First-principles data

## (101)-oriented α-cristobalite SiO₂ capped with 4.9 OCH₃ per nm² of surface, reaction OMe* + BuSH → SBu* + MeOH (BuSH = butanethiol), lateral cell area: 1.63 nm²
HSE06-D3(BJ)//r2SCAN+rVV10 results
remark: not checked against measurements
adsorbed-product state energy with respect to the isolated reactants: -0.11 eV
ΔE_rxn (separated reactants → separated products): 0.26 eV
ΔE_des (gaseous product): 0.38 eV

## amorphous TiO₂ with 4.1×10¹⁴ OH/cm², reaction C6H11O* + H2 → C6H12O + H* at a full inhibitor layer of 3-hexyne (bound by hexyne + H* → C6H11*; 2.7 per nm²), lateral cell area: 1.46 nm²
rev-vdW-DF2//r2SCAN+rVV10 results
remark: r2SCAN+rVV10 missed its lab check on layers' densities and losses; one patch of a glass that a learned potential made
activation barrier from the adsorbed state: 1.58 eV
apparent activation energy relative to the separated reactants: 1.51 eV
adsorbed-product state energy with respect to the isolated reactants: 1.26 eV
ΔE_rxn (separated reactants → separated products): 2.06 eV
ΔE_des (gaseous product): 0.79 eV

## one additional Ga atom in an amorphous SiOₓ network with x = 1.5, q = 0, ensemble mean over amorphous models, lowest-energy site in each
DFT-r2SCAN results
remark: the glass is a bond-switching model
net magnetic moment (spin): 1 μ_B

## beta-N₄Si₃, complex of a P-for-Si substitution and a B-for-Si substitution, charge -1, spin 1/2, about C1 symmetry, nucleus: B with 4 N at 1.59 to 1.61 Å, part of the defect, 3.04 Å from the atom with the most spin
r2SCAN on HSE06 geometries results
remark: this charge is never the stable one
¹¹B quadrupolar coupling constant CQ: -0.24 MHz
∫(ρ↑ − ρ↓) dV over the atom's Voronoi cell: 0.060 electrons

## amorphous-phase HfSiO₄, reaction Hf-O + H2O → Hf-OH + H-O of one molecule with one Hf-O bond, one typical reaction site, bond length 2.24 Å, first shell of the attacked Hf: 6 O, of the leaving O: 1 Si and 2 Hf at 104° and 127° to the bond
r2SCAN+rVV10 results
remark: a learned potential made the glass; other bonds change too
ZPVE contribution to the reactant-complex energy (w.r.t. the infinitely separated molecule and glass): 0.11 eV

## otherwise bare Si(001)-2×1 with a single-atomic-layer Ge termination, reaction SiH2CH3* → SiH2* + CH3* (decomposition of an adsorbed fragment; the group's CH3 moves to a surface Ge atom that is two bonds from its site, and its Si atom bonds to a surface Ge atom that is two bonds from its site) at the two atoms of one dimer (Ge-SiH2CH3 and Ge-H), 2.36 nm² slab cell
rev-vdW-DF2//r2SCAN+rVV10 results
remark: not checked against measurements; a state with two lone dangling bonds may have a lower, spin-polarized form
E_rxn: 0.47 eV

## Ta in Im-3m, hop of a single Al impurity into an adjacent Ta vacancy, hop length 2.86 Å, hop vector (0.5, 0.5, 0.5) in units of the lattice vectors a, b, c
PBEsol + a wind-force scattering model results
remark: the same calculation in r2SCAN missed its lab check; its sign is often wrong in transition metals
electron-wind coefficient K = Z*_wind ρ for current along the jump (negative for a push along the electron flow): 76 uOhm cm

## interstitial N at the coincidence interface of Si-terminated CoSi2(111) with Si-terminated 3C-SiC(111), one solute atom per 1.10 nm², matched at 9:13 surface cells, rotated by 13.9°, SiC strained by 1.5% and 1.5%
RPBE results
remark: the same calculation in r2SCAN missed its lab check; an idealized interface, with no sites tried inside the SiC
Rice-Wang strengthening energy per solute atom (positive = strengthening, negative = embrittling), solute remaining on the CoSi₂ surface: 0.78 eV

## gaseous InMe2(iBu), name: isobutyldimethylindium
binary-encounter-Bethe (BEB) theory on Hartree-Fock orbitals with an ωB97M-V threshold results
remark: not checked against measurements
total cross section for ionization by electron impact at 10 eV: 0.319 Å²
total cross section for ionization by electron impact at 12 eV: 0.993 Å²
total cross section for ionization by electron impact at 15 eV: 2.78 Å²
total cross section for ionization by electron impact at 20 eV: 7.48 Å²
total cross section for ionization by electron impact at 30 eV: 14.1 Å²
total cross section for ionization by electron impact at 50 eV: 19.8 Å²

## reaction 1/2 [Cu(iPr-amd)]2(g) → Cu(s) + 4/3 CH3CCH(g) + C2H2(g) + 2 HCN(g) + 23/6 H2(g), iPr-amd: N,N'-diisopropylacetamidinate
rev-vdW-DF2 results
remark: this method missed its lab check, putting depositions too far uphill
electronic contribution to the reaction energy: 9.99 eV
reaction free energy at 200 °C with each gas at 1 bar: 3.26 eV
reaction free energy at 300 °C with each gas at 1 bar: 2.11 eV
reaction free energy at 400 °C with each gas at 1 bar: 0.96 eV

## gas-phase negative ion formation via e⁻ + SO₂Br₂ → SOBr₂⁻ + O
ωB97M-V//ωB97X-D3(BJ) results
remark: not checked against measurements
thermochemical threshold at 0 K: 1.26 eV

## reaction NH3* → NH2* + H* on Ru(0001) precovered with 1.9 chd per nm², 1.59 nm² cell, chd: 1,3-cyclohexadiene
r2SCAN+rVV10//rev-vdW-DF2 results
remark: the same calculation in rev-vdW-DF2 missed its lab check on clean surfaces' barriers
activation energy (Ea) relative to the adsorbed reactant state: 1.29 eV
ETS − E(separately adsorbed products): 1.61 eV